crystal, functional, result
6-µm-thick diamond-cubic carbon drift layer doped at 4×10¹⁵ cm⁻³, VASP (PBE), breakdown voltage (BV) 1310 V; electron drift velocity at breakdown 1.67 10⁷ cm/s; hole ionisation threshold energy 6.28 eV
"2H-GaN (thickness 8 µm, doping 2e15 cm⁻³)", VASP (mBJ), breakdown voltage (BV) 1770 V; electron drift velocity at breakdown 0.975 10⁷ cm/s
"20 µm of 3C-BP, doped to 2e15 cm⁻³", VASP (PBE), breakdown voltage (BV) 480 V; critical electric field strength Ecr 0.608 MV/cm; field strength for an electron impact ionisation rate of 10⁴ per cm 0.759 MV/cm; electron drift velocity at breakdown 1.35 10⁷ cm/s